Simulation summary

* TaTi5C4 in P3m1: HSE12s volume 12 Å³ per atom
* trigonal MnFe2Co4Ni2 in P3m1, No. 156: rVV10 (remark: doubtful) net magnetic moment 1.1 μB per atom
* rhombohedral Sc4RuAu2Ga in R-3m, No. 166: HSE calculated band gap 0.0 eV
* tetragonal Ti5Ru3 in P4/mmm, No. 123: GGA-PBEsol formation energy -0.6 eV per atom
* trigonal Hg3Zn3SSe5 in P3m1, No. 156, on the lattice of Hg3Cd3SSe5: PET-MAD-S 1.6 (machine-learned potential) elastic constant C44 18.14 GPa, Poisson's ratio (Hill average) 0.235, longitudinal speed of sound in a polycrystal 3.115 km/s, transverse speed of sound in a polycrystal 1.833 km/s, elastic Debye temperature 197.6 K
* monoclinic ordered In0.5Al0.5P0.75Sb0.25 in Cm, No. 8, on the lattice of Ga2Al2P3Sb: WC calculated smallest direct gap 0.541 eV
* PbSn2Mg2Te5 in I4mm, +1% uniaxial strain along [110]: GGA-PBEsol energy relative to the unstrained cell 1.012 meV/atom, uniaxial stress, positive in tension 1.078 GPa
* orthorhombic LiMnN in Pmn21, No. 31, on the lattice of LiFeN: GGA-PBEsol mean distance to the nearest neighbour 1.860 Å, mean distance from the Mn site to its 3 nearest neighbours 1.835 Å